Simulation summary

Within r2SCAN, hexagonal Zr2AgAuZn2 [P-6m2] (under an applied pressure of 2.5 GPa) (remark: without LO-TO splitting) is found to have a highest optical phonon frequency at Γ of 232 1/cm. Within PBEsol, tetragonal KLiZnS2 [I-4m2] (remark: without LO-TO splitting) is found to have a highest optical phonon frequency at Γ of 434 1/cm. AlSnSe3 [P-31m] was studied in r²SCAN+D3(BJ), where its m_e* equals 0.15 mₑ. tetragonal LaHfNi [P4/nmm] was studied in PET-OMat-S (machine-learned potential), where its incompressibility equals 77 GPa. Within HSE06, orthorhombic Ga2Al4N3As3 [Pmm2] (remark: doubtful: it includes the strain energy of another functional's geometry) is found to have an E_form of -0.61 eV/atom. Within rSCAN, LaCu [P63/mmc] (on the lattice of LaIr) (remark: doubtful) is found to have a mean Fermi velocity ⟨v_F⟩ of 2.714 10⁵ m/s. rhombohedral InGa3AlSb5 [R3m] (+1% isotropic strain within the (0001) plane) was studied in PET-OMat-S (machine-learned potential), where its cell volume per atom equals 31.8 Å3/atom. SnO [P63mc] was studied in rVV10 (remark: without LO-TO splitting), where its highest optical phonon frequency at Γ equals 494 1/cm. Within HSE06, cubic Ta3Pd [Pm-3n] is found to have an incompressibility of 222 GPa. Within r2SCAN, tetragonal La2Cu2GeSi [P4mm] is found to have a DOS within ~0.2 eV of E_F of 0.451 states/eV per atom, an isotropically averaged Drude plasma energy of 2.264 eV, a Drude ħω_p (ab-plane component) of 2.646 eV, a bare c-axis plasma frequency ω_p,c of 1.174 eV, a ⟨ρλ⟩ (orientational average) of 39.44 10⁻¹⁶ Ω m² and a ρ_0λ within the basal plane of 31.06 10⁻¹⁶ Ω m². Cs4Sn4Br5Cl7 [Pm] was studied in r²SCAN+D3(BJ) (remark: doubtful: it includes the strain energy of another functional's geometry), where its E_form equals -1.63 eV/atom. Within r2SCAN, triclinic CsK3H4O4 [P1] is found to have a shear sound speed (polycrystalline) of 1.953 km s⁻¹ and an elastic-constant Debye temperature T_D of 262.4 K. LiScNiSn [F-43m] was studied in MACE-MPA-0+D3(BJ) (machine-learned potential) (remark: without LO-TO splitting), where its highest optical phonon frequency at Γ equals 437 1/cm. Within r2SCAN, HgPb3S2Te2 [Cm] is found to have a computed bandgap of 0.24 eV. CuHg2GaS4 [I-42m] was studied in r2SCAN (remark: without LO-TO splitting), where its highest optical phonon frequency at Γ equals 320 1/cm. orthorhombic MoNi2 [Cmcm] was studied in vdW-DF3-opt1, where its DOS within ~0.2 eV of E_F equals 0.565 states/eV per atom. rhombohedral In4GaPSb4 [R3m] was studied in r2SCAN, where its E_form equals -0.18 eV/atom. monoclinic YScIn2N4 [P2/m] was studied in DSH, where its computed minimum vertical band gap equals 3.144 eV. rhombohedral Zr2VRe [R-3m] was studied in HSE06, where its E_form equals -0.38 eV/atom. monoclinic PbMg5Se6 [C2/m] was studied in PBEsol, where its ε_s equals 25.3. calcium oxide (+2% (110) biaxial strain, out-of-plane dimension fixed) was studied in PBEsol, where its strain energy per atom equals 8.561 meV atom⁻¹ and its mean in-plane stress (negative in compression) equals 5.173 GPa. Lu2Mn3NiGa4 [C222] was studied in PBEsol (remark: not the ground state), where its cell volume per atom equals 15.9 Å3/atom. tetragonal PdNi2Ga [P4/mmm] (+1.6% isotropic strain within the (110) plane) was studied in PBEsol+DMFT, where its largest paramagnetic-state d-shell local moment at long times equals 0.289 Bohr magnetons, its max. d-shell μ_inst equals 1.024 Bohr magnetons and its quasiparticle mass renormalisation equals 2.062. Within r2SCAN, cubic IrRhCdAl [F-43m] is found to have an E_form of -0.45 eV/atom. Within SCAN+rVV10, Ca2PdGe [Amm2] (remark: doubtful: it includes the strain energy of another functional's geometry) is found to have an E_form of -0.74 eV/atom. Within PBEsol+D3, orthorhombic Al4P3As [Pmm2] (remark: doubtful) is found to have a hole conductivity effective mass (directional harmonic mean) of 0.326 mₑ. rhombohedral CsKO [R3m] was studied in RPA@r²SCAN (remark: doubtful: it includes the strain energy of another functional's geometry), where its E_form equals -1.12 eV/atom. Within optB86b-vdW, Hf4AuGeC2 [P-6m2] (remark: doubtful: the average over energy may be far from the value at the Fermi level itself, and can even change the other way) is found to have a DOS within ~0.2 eV of E_F of 0.458 states/eV per atom. trigonal BaGaPO [P3m1] was studied in TM, where its cell volume per atom equals 21.5 Å3/atom. TaWMoRh [P4mm] was studied in PET-OMat-S (machine-learned potential), where its E_form equals -0.10 eV/atom. hexagonal Hf2Nb2Al3 [P6/mmm] was studied in HISS, where its cell volume per atom equals 17.8 Å3/atom. Within rVV10, trigonal TiReSSe3 [P3m1] is found to have a lowest optical phonon frequency at Γ (imaginary shown as negative) of 25.14 1/cm.